Cs2KYbBr6 (Fm-3m) by r2SCAN+rVV10 => magnitude of the K quadrupole coupling constant 0.020 MHz, maximum potassium nuclear quadrupole resonance (NQR) frequency 0.010 MHz, principal component of the electric field gradient at the bromine site 7.60 ×10²¹ V/m², asymmetry parameter of the electric field gradient at Br 0.25, magnitude of the Br quadrupole coupling constant 56.7 MHz, maximum bromine nuclear quadrupole resonance (NQR) frequency 28.7 MHz